Calculated properties

compound  system  method  remark  lattice constant (fixed at the lone layer's) [Å]  interlayer binding energy (per interface) [meV/Å²]  electrostatic potential step (vacuum above minus below) [mV]  out-of-plane 2D polarization (positive upward) [pC/m]
6-layer stack of BN in Ab Bc Ab Bc Ab Bc stacking  registry given bottom first, anions in caps  rev-vdW-DF2  not checked against measurements  2.509  21.44  133.8  1.185